DFT results

- wurtzite zinc oxide [#186], Rh-on-Zn substitution, overall spin moment 2 μB when the defect charge is +1, 3 μB when it is 0: DD-r2SCAN configuration coordinate displacement ΔQ for the +1/0 transition 6.79 amu^½ Å, maximum ionic displacement between the +1 and 0 charge states 0.83 Å
- 4H-silicon carbide, Rh in an interstitial position, net magnetization 2 μB (q = +1), 1 μB (q = 0), metastable geometry for q = 0: DFT (r2SCAN) (remark: the spin is unsure) configuration coordinate displacement ΔQ for the +1/0 transition 9.91 amu^½ Å, maximum ionic displacement between the +1 and 0 charge states 0.90 Å
- quartz (silica) [#154], H in an interstitial position adjacent to a B-on-Si substitution, overall spin moment 1 μB when the defect charge is -1, 0 μB when it is -2: DD-r2SCAN (remark: one charge is never the lowest (negative U); it has rearranged away from the named sites; the pair isn't bound at some charges) configuration coordinate displacement ΔQ for the -1/-2 transition 4.60 amu^½ Å, maximum ionic displacement between the -1 and -2 charge states 0.61 Å
- monoclinic hafnium oxide [#14], As-on-O substitution, O sublattice position coordinated by 3 Hf atoms, mean separation 2.08 Å, total spin magnetization 1 μB (charge state 0), 0 μB (charge state -1): DFT (r2SCAN) (remark: one charge is never the lowest (negative U)) configuration coordinate displacement ΔQ for the 0/-1 transition 2.33 amu^½ Å, maximum ionic displacement between the 0 and -1 charge states 0.14 Å
- diamond-cubic germanium [#227], Pt at a substitutional site, overall spin moment 0 μB when the defect charge is 0, 1 μB when it is -1: hybrid DFT (HSE06) (remark: the spin is unsure) configuration coordinate displacement ΔQ for the 0/-1 transition 5.73 amu^½ Å, maximum ionic displacement between the 0 and -1 charge states 0.21 Å
- oxygen vacancy near the a-HfO2/a-InGaZn4O7 interface, 3.1 Å deep in the a-HfO2 layer measured from interface 2, bonded to 3 Hf and 1 Zn: hybrid DFT (HSE06) (remark: one site in one model; one charge is only metastable; a nearby site is lower; a lower state of another sort isn't counted; not converged with the cell's size; a lower structure may be missing; this method missed its lab check; includes rebonding) configuration coordinate displacement ΔQ for the +2/0 transition 23.8 amu^½ Å
- near-interface As vacancy at Al2O3 on cation-terminated In0.5Ga0.5As(001), in In0.5Ga0.5As, 1.9 Å from Al2O3/In0.5Ga0.5As interface 2, lower cation-terminated In0.5Ga0.5As(001) face, site coordinated by 2 Ga and 2 In: hybrid DFT (HSE06) (remark: one site in one model; one charge is only metastable; includes a wider rearrangement of the stack; this method missed its lab check) configuration coordinate displacement ΔQ for the +1/-1 transition 16.1 amu^½ Å
- wurtzite aluminum nitride [#186], Al vacancy, overall spin moment 3 μB when the defect charge is 0, 2 μB when it is -1: DFT (r2SCAN) configuration coordinate displacement ΔQ for the 0/-1 transition 0.91 amu^½ Å, maximum ionic displacement between the 0 and -1 charge states 0.06 Å
- β-silicon nitride [#176], C-on-N substitution, 3-fold Si-coordinated N site, mean distance 1.74 Å, total magnetic moment 1 μB for q = 0 and 0 μB for q = -1, metastable configuration for q = 0: hybrid DFT (HSE06) configuration coordinate displacement ΔQ for the 0/-1 transition 0.91 amu^½ Å, maximum ionic displacement between the 0 and -1 charge states 0.07 Å
- wurtzite gallium nitride [#186], F in an interstitial position, overall spin moment 0 μB when the defect charge is +1, 1 μB when it is 0: HISS (remark: one charge is never the lowest (negative U)) configuration coordinate displacement ΔQ for the +1/0 transition 7.69 amu^½ Å, maximum ionic displacement between the +1 and 0 charge states 1.58 Å
- diamond cubic silicon [#227], H in an interstitial position adjacent to Fe in an interstitial position, net magnetization 2 μB (q = +1), 3 μB (q = 0), metastable geometry for q = +1: DD-r2SCAN configuration coordinate displacement ΔQ for the +1/0 transition 1.13 amu^½ Å, maximum ionic displacement between the +1 and 0 charge states 0.12 Å
- c-indium oxide, Mo-on-In substitution, In sublattice position coordinated by 6 O atoms, mean separation 2.19 Å, total spin magnetization 0 μB (charge state +3), 1 μB (charge state +2): HISS configuration coordinate displacement ΔQ for the +3/+2 transition 1.95 amu^½ Å, maximum ionic displacement between the +3 and +2 charge states 0.11 Å
- α-alumina [#167], Cd-on-Al substitution, overall spin moment 2 μB when the defect charge is +1, 1 μB when it is 0: DFT (r2SCAN) configuration coordinate displacement ΔQ for the +1/0 transition 1.15 amu^½ Å, maximum ionic displacement between the +1 and 0 charge states 0.08 Å
- InGaZnO4 [P2/m], Se on O's site, with its cations ordered, on the O site with 1 Ga + 3 In neighbours at a mean 2.15 Å, net spin 0 μB at charge +4 and 1 μB at charge +3: DFT (r2SCAN) (remark: it has rearranged away from the named sites; one charge is never the lowest (negative U); an unsure charge correction) configuration coordinate displacement ΔQ for the +4/+3 transition 5.81 amu^½ Å, maximum ionic displacement between the +4 and +3 charge states 0.44 Å
- CuAu-I ordered In0.5Ga0.5As, Ga antisite on the As site, overall spin moment 0 μB when the defect charge is 0, 1 μB when it is -1: hybrid DFT (HSE06) configuration coordinate displacement ΔQ for the 0/-1 transition 4.66 amu^½ Å, maximum ionic displacement between the 0 and -1 charge states 0.18 Å
- rutile titanium dioxide, Ag-on-Ti substitution, overall spin moment 1 μB when the defect charge is -2, 0 μB when it is -3: DFT (r2SCAN) (remark: depends on the cell's size) configuration coordinate displacement ΔQ for the -2/-3 transition 1.57 amu^½ Å, maximum ionic displacement between the -2 and -3 charge states 0.15 Å